Simulation summary

Ag2 Cu1 Sn1 (space group Pm) (+2.4% [010] uniaxial strain) was studied in DFT-PBE, where its distance from silver to the furthest atom in its first coordination sphere equals 3.114 Å and its mean strain normal to the load axis equals -0.923 %.
beta-Ag₂Te (space group P2₁/c) (under biaxial strain of +3% in the (001) plane) was studied in DFT-PBE, where its distance from silver to the furthest atom in its first coordination sphere equals 3.370 Å and its strain perpendicular to the (001) plane equals -2.993 %.
Ag6 Cd1 Li5 Sn4 (space group Fmm2) was studied in DFT-PBE, where its distance from silver to the furthest atom in its first coordination sphere equals 3.126 Å.
dyscrasite (Ag₃Sb) (space group Pmm2) was studied in DFT-r2SCAN, where its distance from silver to the furthest atom in its first coordination sphere equals 3.242 Å.
LiAg3O2 (space group Ibam) (+0.75% biaxial strain in the (001) plane) was studied in DFT-PBEsol, where its distance from silver to the furthest atom in its first coordination sphere equals 2.114 Å and its strain perpendicular to the (001) plane equals -0.521 %.
Ag1 Mo1 (space group Cmmm) (under biaxial strain of +0.8% in the (001) plane) was studied in DFT-PBEsol, where its distance from silver to the furthest atom in its first coordination sphere equals 2.924 Å and its strain perpendicular to the (001) plane equals -0.813 %.
Within DFT-PBE, Ag1 Te1 Tl1 (space group Pnma) (under biaxial strain of +1.6% in the (001) plane) is found to have a distance from silver to the furthest atom in its first coordination sphere of 3.564 Å and a strain perpendicular to the (001) plane of -2.245 %.
Ag (space group C2/m) (+2.4% biaxial strain in the (001) plane) was studied in DFT-PBE, where its distance from silver to the furthest atom in its first coordination sphere equals 2.998 Å and its strain perpendicular to the (001) plane equals -3.657 %.
Within DFT-PBE, monoclinic AgO (under biaxial strain of +0.8% in the (001) plane) is found to have a distance from silver to the furthest atom in its first coordination sphere of 2.131 Å and a strain perpendicular to the (001) plane of -0.735 %.
Within DFT-PBEsol, Ag9InSnBi (space group Amm2) (-0.75% uniaxial strain along [100]) is found to have a distance from silver to the furthest atom in its first coordination sphere of 3.124 Å and a mean strain normal to the load axis of 0.327 %.
Ag2 Pd1 (space group Immm) (pressurized to 9 GPa) was studied in DFT-PBE, where its distance from silver to the furthest atom in its first coordination sphere equals 2.837 Å and its volume strain ε_V equals -6.397 %.
Ag3 Au3 Sn2 (space group Pmm2) (+0.8% [010] uniaxial strain) was studied in DFT-PBEsol, where its distance from silver to the furthest atom in its first coordination sphere equals 3.068 Å and its mean strain normal to the load axis equals -0.280 %.
Ag4 O5 Te1 (space group P-1) (under biaxial strain of -1% in the (010) plane) was studied in DFT-PBEsol, where its distance from silver to the furthest atom in its first coordination sphere equals 2.630 Å and its strain perpendicular to the (010) plane equals 1.293 %.
Li2AgAuPd2O4 (space group Pmm2) was studied in DFT-PBE, where its distance from silver to the furthest atom in its first coordination sphere equals 2.244 Å.
Within DFT-PBEsol, Ag2 W3 (space group Fmmm) (under biaxial strain of -1.2% in the (100) plane) is found to have a distance from silver to the furthest atom in its first coordination sphere of 3.206 Å and a strain perpendicular to the (100) plane of 1.375 %.
AgInSTe (space group I212121) (-1.5% uniaxial strain along [010]) was studied in DFT-PBEsol, where its distance from silver to the furthest atom in its first coordination sphere equals 2.758 Å and its mean strain normal to the load axis equals 0.675 %.
Ag12 Au1 In3 (space group Pmmm) (+1.6% [010] uniaxial strain) was studied in DFT-r2SCAN, where its distance from silver to the furthest atom in its first coordination sphere equals 3.051 Å and its mean strain normal to the load axis equals -0.547 %.
Ag2 Al3 Co2 (space group Cm) (+2% [001] uniaxial strain) was studied in DFT-PBE, where its distance from silver to the furthest atom in its first coordination sphere equals 3.274 Å and its mean strain normal to the load axis equals -0.636 %.
Within DFT-PBE, Ag11CuSn4 (space group Pm) (-1% biaxial strain in the (001) plane) is found to have a distance from silver to the furthest atom in its first coordination sphere of 3.176 Å and a strain perpendicular to the (001) plane of 1.256 %.
Within DFT-PBE, Ag1 Au2 Co1 (space group Pmm2) (under biaxial strain of +0.5% in the (001) plane) is found to have a distance from silver to the furthest atom in its first coordination sphere of 2.930 Å and a strain perpendicular to the (001) plane of -0.658 %.
Within DFT-r2SCAN, Ag3In3Bi2 (space group Pm) (+2% biaxial strain in the (001) plane) (remark: doubtful) is found to have a distance from silver to the furthest atom in its first coordination sphere of 3.476 Å.
Ag2 S1 (space group Cmcm) (+3% [100] uniaxial strain) was studied in DFT-PBEsol, where its distance from silver to the furthest atom in its first coordination sphere equals 2.644 Å and its mean strain normal to the load axis equals -2.068 %.
Within DFT-PBEsol, Ag1 Li1 S2 (space group Pnnm) (+0.75% [001] uniaxial strain) is found to have a distance from silver to the furthest atom in its first coordination sphere of 2.392 Å and a mean strain normal to the load axis of -0.312 %.
Within DFT-PBEsol, Ag6 Sb1 Sn1 (space group Pmm2) (under biaxial strain of +1% in the (001) plane) is found to have a distance from silver to the furthest atom in its first coordination sphere of 3.061 Å and a strain perpendicular to the (001) plane of -1.206 %.